MACE-MPA-0 (machine-learned potential) run on TaCo5 (Cmmm), on the lattice of TaRh5 (remark: without LO-TO splitting) finished: highest-frequency Γ mode without LO–TO splitting = 129 cm^-1
r2SCANh run on Au2CdSiTe4 (I-42m) finished: theoretical band gap = 0.40 eV
rVV10 run on triclinic HfPtSSe5Sn (#1) finished: effective mass of electrons = 0.52 m₀
GGA-PBEsol run on In2GaAlO6 (P-6m2), +0.8% biaxial strain in the (0001) plane (remark: without LO-TO splitting) finished: highest-frequency Γ mode without LO–TO splitting = 722 cm^-1
PBEsol+DMFT run on ScIrRhSi2 (I-4m2) finished: theoretical band gap = 0.00 eV
GGA-PBEsol run on rhombohedral FeInRh2 (#166), -1% equibiaxial strain in (0001) (remark: not the ground state) finished: magnetic moment = 0.00 μB/atom
GGA-PBEsol run on orthorhombic AgSrZn (#44) finished: longitudinal wave velocity of the polycrystalline aggregate = 3.359 km/s, shear sound speed (polycrystalline) = 1.716 km/s, Debye temperature from elastic wave velocities = 199.5 K
optB88-vdW run on monoclinic HfS2Se2Zr (#8), uniaxial strain ∥ [010]: +3% finished: cell volume per atom = 24.3 Å^3/atom
GGA-PBEsol run on tetragonal AlInS2 (#140) (remark: without LO-TO splitting) finished: highest-frequency Γ mode without LO–TO splitting = 507 cm^-1
GW (G0W0 from r2SCAN) run on monoclinic In3S2Te (#12) finished: theoretical band gap = 1.68 eV
r2SCAN meta-GGA run on orthorhombic Mn2Ta3Ti4V (#38) (remark: doubtful: the cell and its end members may not have kept one structure) finished: enthalpy of mixing ΔH_mix from the I4/mmm end members Ti2V2Mn and Ti2Ta2Mn = 36.95 meV atom⁻¹
HISS run on BaLaPd6Au4 (Immm) finished: N(E) within ~0.4 eV of E_F = 0.212 states/eV per atom
RS-DDH run on tetragonal Cl2F2InRb (#123), with the lattice vectors of CsInF2Cl2 finished: theoretical direct band gap = 6.759 eV, median of the optical transition energies = 13.94 eV
DFT-LDA run on rhombohedral AuCdNiSr (#160) finished: N(E) within ~0.2 eV of E_F = 0.477 states/eV per atom, mean carrier speed at the Fermi energy = 5.284 10⁵ m/s
r2SCAN+D4 run on InGaZnO4 (R3m), -1% uniaxial strain along [0001] finished: E(ε) − E(0) = 0.702 meV atom⁻¹, applied uniaxial stress (σ > 0 for tension) = -1.932 GPa
GGA-PBEsol run on CsRbH4N2 (Pm) finished: bulk elastic modulus = 14 GPa
GGA-PBEsol run on C15 ZrCo2 (Fd-3m), +1.6% uniaxial strain along [001], other dimensions held finished: intrinsic resistivity at 300 K = 45.6 μΩ·cm
r2SCAN meta-GGA run on cubic AlCo4Ti (#216) (remark: doubtful) finished: formation enthalpy = -0.27 eV atom⁻¹
AM05 run on tetragonal AgIn2Zn (#99) (remark: doubtful) finished: mean carrier speed at the Fermi energy = 10.83 10⁵ m/s
WC run on tetragonal Ag2BInS4 (#82), +3% equibiaxial strain in (001) finished: cell volume per atom = 19.9 Å^3/atom
EAM (force field) run on cubic PdPtTi6 (#200) (remark: without LO-TO splitting) finished: highest-frequency Γ mode without LO–TO splitting = 410 cm^-1
HISS run on cubic AsIn8P7 (#216) finished: theoretical direct band gap = 1.575 eV
HSE06 hybrid DFT run on tetragonal BLiSe2 (#122) finished: theoretical band gap = 2.83 eV
PET-MAD-S 1.6 (machine-learned potential) run on tetragonal In6MgZr (#123) finished: min. optical phonon freq. at Γ (imag. as negative) = 61.29 cm^-1